Task: estimate the transition-state theory on rev-vdW-DF2//r²SCAN+rVV10 (no better than guessing on published processes) result for the initial uptake of bis(ethylcyclopentadienyl)ruthenium after the inhibitor acetylacetone (enol) (100 Pa; a layer with a one-molecule gap in each cell wherever it stays) on wurtzite CoO(0001) with 5.7 bridging OH per nm² (a model of cobalt's native oxide) versus methylated amorphous SiO2 (a model of SiOCH), with 2.8 Si-CH3 and 1.4 OH per nm² (p_precursor = 10 Pa) (remark: this method missed its lab check on sticking probabilities; first steps on ideal surfaces, not a film's selectivity; one patch of a glass that a learned potential made; the slab may have a lower form; this approach missed its lab check on selectivity; this method nearly closes the oxide's gap; uptake on SiOCH may be too high; uptake on oxidised Co is rough).
Answer: log₁₀ of the uptake selectivity ratio, oxidized Co over SiOCH, at 250 °C 6.4